Simulation summary

compound	symmetry	theory	volume [Å³/atom]
Ag3La	Fm-3m	PET-OMAD-S (machine-learned potential)	22